DFT results

the rock-salt ZrN(001) / bcc W(110) junction (bottom-to-top order, 4:6 surface-cell match, maximum strain 1.8%, 11° twist between close-packed rows of successive crystals) was studied in r²SCAN (remark: an idealized interface), where its net Bader charge per unit area on the bottom ZrN layer equals 1.6 e/nm² and its Bader charge transfer per unit area, top W (positive when this W donates electrons) equals -1.6 e/nm².